DFT results

| formula | symmetry | method | mean atomic volume [A^3/atom] |
|---|---|---|---|
| K5AuO2Te | P4/mmm | HSE06 | 30.1 |